Computed values

Q: What does r²SCAN give for Sc2Pd4GaGe (P4/mmm, #123)?
A: The net magnetic moment is 0.0 μB per atom.

Q: What does r2SCAN+rVV10 give for TaCo3CuAs4 (Pm, #6)?
A: The net magnetic moment is 0.0 μB per atom.